First-principles data

Task: estimate the GGA-PBE result for Zr2TiSnS8 [C2/c].
Answer: energy relative to the C2/m ordering with 67% unlike pairs -2.579 meV atom⁻¹